Simulation summary

With r2SCAN+rVV10 with independent particles and HSE06's gap, we obtain for beta-TaON (P21/c) an Abbe number of 16.8, a polarization-dependent absorption edge shift of 0.24 eV, an independent-particle electronic dielectric constant of 7.19, a theoretical maximum solar cell efficiency for a film 500 nm thick of 1.4 % and an abs. coeff. (589 nm) of 0.00 per μm.
Calculations on the (100) surface of Mg2PN3 (Cmc21) with r²SCAN yield a surface energy of 1.52 J/m2.
Calculations on Pb2TeS (R-3m) with AMSET without the carriers' screening of phonons (r2SCAN's bands fitted to HSE06's, with spin-orbit coupling) yield a Fröhlich scattering fraction for holes in the impurity-free crystal at 600 K of 98 %, a p-type power factor anisotropy at 600 K (AMSET, best-axis peak over worst-axis value at the same doping) of 1.2, a p-type PF_max (AMSET, best axis, 600 K) of 21.4 μW/(cm K²), an AMSET-predicted p-type electrical conductivity at a carrier density of 10¹⁹ cm⁻³ and T = 600 K of 172 S/cm and a hole mobility at p = 10¹⁹ cm⁻³ and 600 K (AMSET) of 107 cm²/Vs.
With perturbation theory (r2SCAN), we obtain for Ga3AlSe4 (P6_3mc) an ε∞ (AMSET input) of 6.6.
With r²SCAN, we obtain for tetragonal palladium sulfide a ρ of 6.61 g cm⁻³, a signed distance to the hull of all other phases (positive above) of -128 meV per atom and an atomization energy per atom of 3.99 eV/atom. Experiment gives PdS (P42/m) a density of 6.6 g/cm³ (B34) and a cohesive energy of 3.8 eV per atom.
With r2SCAN+rVV10, we obtain for Ba3BiN (P63/mmc) a calculated energy gap of 1.06 eV.
Calculations on Ca2InSbO6 (P21/c) with r²SCAN yield an electronic part of the relative permittivity at the r²SCAN level of 3.90.
With r²SCAN, we obtain for Sm4SnS2 (Cmcm) a formation energy from the elements of -1.63 eV/atom.
With r²SCAN, we obtain for SrZnSn (P6_3/mmc) a net spin moment of 0.00 μ_B/atom.
Calculations on Al6C3N2 (R-3m) with HSE yield a calculated energy gap of 2.46 eV.
Calculations on Cr2SnSeO8 (Cmmm) with r2SCAN+U yield a formation energy from the elements of -1.65 eV/atom.
With HSE, we obtain for CuMg14ZnO16 (Pmmm) a ν of the strongest IR band at the HSE06 level of 388 1/cm, a band strength A of the most intense infrared absorption with the HSE06 hybrid functional of 5034 km/mol per formula unit, a volume-normalised total infrared band strength at the HSE06 level of 65.31 km/mol per Å³, a strongest IR line intensity normalized to the sum of all IR intensities, calculated with HSE06 of 26 % and an ω_max(Γ) in HSE06 without LO-TO splitting of 633 1/cm.
Calculations on the (101) surface of Ca2HgZnS4 (I-4) with r²SCAN (remark: perhaps lowered by a distortion) yield a surface energy of 0.49 J/m2.
Calculations on InBi (indium bismuthide) (Fm-3m) with r2SCAN+rVV10 yield a formation energy from the elements of 0.02 eV/atom.
With r2SCAN+rVV10, we obtain for Ta3S4 (P6_3/m) a modulus of rigidity (G) of 59 GPa and an elastic modulus (E) of 151 GPa.
With r²SCAN, we obtain for the (021) surface of Pd2Cu5Ga (Pbam) a surface energy of 1.67 J/m2.